{"formula": "a-Si3N4 with 4.3 NH2/nm² and 4.3 NH/nm²", "case": "reaction [C2H3O2]* + MoCl5 → Cl* + [C2H3O2]MoCl4 at a full inhibitor layer of acetic acid (bound by AcOH + NH2* → C2H3O2* + NH3; 4.3 per nm²), less one molecule per cell,, in-plane cell area 1.16 nm²", "xc": "HSE06-D3(BJ)//r2SCAN+rVV10", "remark": "not checked against measurements; its edge-sharing tetrahedra may be unusually reactive; its electronic state is in doubt; one patch of a glass that a learned potential made; the slab has a lower form", "reaction energy (from the separated reactants to the adsorbed products) [eV]": -0.25}
{"formula": "CH2C(ads) → CHC(ads) + H(ads) on the Mo(321) surface", "xc": "RPBE//rev-vdW-DF2", "remark": "not checked against measurements", "reaction energy (each species adsorbed separately) [eV]": -0.75}
{"formula": "CH3I(ads) → CH3(ads) + I(ads) on the Ni(111) surface", "xc": "RPBE//rev-vdW-DF2", "remark": "not checked against measurements", "reaction energy (each species adsorbed separately) [eV]": -1.15}
{"formula": "Si(110), with one H on each top Si atom", "case": "reaction Si-H* + PH2(tBu) → Si-PH2* + isobutane (PH2(tBu) = (tert-butyl)phosphine), 1.25 nm² cell", "xc": "rev-vdW-DF2//r2SCAN+rVV10", "remark": "not checked against measurements", "reaction energy (from the separated reactants to the separated products) [eV]": -0.64}
{"formula": "the reaction AlH(CH3CH(CH3)O)* → Al(CH3CH(CH3)O)* + H* on Al-terminated Al3Ti(110)", "xc": "RPBE//rev-vdW-DF2", "remark": "this method puts whole depositions too far uphill", "reaction energy (each species adsorbed separately) [eV]": 0.44}
{"formula": "MgSiO3 glass", "case": "reaction Mg-O + HF → Mg-F + H-O of one molecule with one Mg-O bond, attack at Mg in 6-fold O coordination, breaking a typical 2.35 Å bond to O, which has 1 Si and 3 Mg nearest neighbors and bond angles of 79°, 113° and 126° with that bond", "xc": "r2SCAN+rVV10", "remark": "this method missed its lab check on reaction energies; a learned potential made the glass; other bonds change too; the search is unsure in glasses with a metal; the molecule falls apart with no barrier", "reaction energy (from the free gas and the empty glass, negative if favourable) [eV]": -0.66}
{"formula": "4H-polytype SiC, (0001) surface with bilayer steps, remaining dangling bonds terminated by H", "case": "reaction CH3* → CH2* + H* (decomposition of an adsorbed fragment; the group's H moves to a surface C atom that is two bonds from its site) at two neighbouring atoms of a step's edge (C-CH3 and bare C), in-plane supercell area 2.62 nm²", "xc": "rev-vdW-DF2//r2SCAN+rVV10", "remark": "not checked against measurements", "reaction energy [eV]": -0.24}
{"formula": "the reaction CHCHCCH2O* → CCHCCH2O* + H* on Ru(10-11)", "xc": "optB88-vdW//rev-vdW-DF2", "remark": "not checked against measurements", "reaction energy (each species adsorbed separately) [eV]": 0.01}